First-principles data

| Compound | Space group | Method | Formation energy [eV/atom] |
|---|---|---|---|
| Ba-Mn-Bi compound BaMn2Bi2 | I4/mmm, No. 139 | r²SCAN+rVV10 | -0.54 |